DFT results

C₁₈H₁₀F₂N₂Se₄ (P1̄, triclinic) by r²SCAN-L → calculated Eg 0.00 eV
SnCsSb (P6₃mc, hexagonal) by vdW-DF-C09 → elastic stiffness c13 15.77 GPa, elastic stiffness c33 41.00 GPa, elastic stiffness c44 17.59 GPa, Poisson's ratio νH in the Hill approximation 0.264, longitudinal acoustic velocity (polycrystalline average) 2.898 km/s, polycrystalline shear wave velocity 1.641 km/s
ScInK₂I₆ (R3, rhombohedral) by r2SCAN meta-GGA → hole eff. mass (directional harmonic avg.) 1.114 m₀
Ca2Al2S5 (P-3m1), on the lattice of Ca2Al2Se5 by r²SCAN+D3(BJ) → average electron effective mass 0.32 m₀
RuBiK₂O₆ (Fm3̄m, cubic), on the lattice of K2NbRuO6 by DFT (PBEsol) → total magnetic moment per atom 0.26 μB per atom
Al₃PtNi₂ (P3m1, trigonal) by MACE-MPA-0 (machine-learned potential) → mean atomic volume 13.7 Å3/atom
PtMn₃ (Pm3̄n, cubic), spins up-up-down by DFT-LDA → density of states within about 0.2 eV of the Fermi energy 1.399 states/eV per atom, DOS spin polarization near EF 9.61 %, max. atomic spin moment ms 1.723 Bohr magnetons; vs measured: PtMn3 (phase not stated): ordered moment = 3 μB (for Mn, 77 K, atomically ordered)
C₉H₈BrNO (P1̄, triclinic), at 4 GPa by r²SCAN0 → calculated Eg 4.80 eV